Zr-site Ti in the TiN(111)/o-phase Hf₀.₅Zr₀.₅O₂/TiN(111) capacitor enriched in O by 5.6 atoms/nm², 3.0 Å from the electrode surface plane at interface 2, coordinated by 6 O, 6.3×10¹³ cm⁻² by DFT (PBEsol) (remark: one site in one model) -> electrons donated by the defect to the electrode (Bader) -0.33, Bader charge on Ti 1.97 e
cyclo[C(CCH₂)CHCHCHCH]* → cyclo[C(CCH₂)CCHCHCH]* + H* on Co/Si-terminated CoSi₂(110) by optB88-vdW//rev-vdW-DF2 (remark: the same calculation in rev-vdW-DF2 missed its lab check) -> activation energy from the adsorbed reactant 0.61 eV, transition-state energy relative to the gas-phase reactant -2.21 eV
the reaction CH3CH* → CH3C* + H* on Al/Ru-terminated RuAl(110) by harmonic transition-state theory on r²SCAN+rVV10//rev-vdW-DF2 (remark: the same calculation in rev-vdW-DF2 missed its lab check on barriers; the saddle is mainly another motion than the bond's breaking; the slab's lower magnetic state isn't used) -> log10(k_1/s⁻¹), forward step, T = 200 °C 11.4, log10(k_1/s⁻¹), forward step, T = 300 °C 11.9, log10(k_1/s⁻¹), forward step, T = 400 °C 12.2, log10(k_rev/s⁻¹) at 300 °C, per site at unit coverages 1.7
nitrogen-containing Σ = 7 (321)[1̄11] symmetrical tilt boundary in face-centred cubic Ir, 1.21 solutes per nm² of boundary by DFT (r2SCAN) (remark: this method missed its lab check) -> energy change on moving the solute from its most stable bulk Ir site to the most stable segregation site (negative if bound) -1.08 eV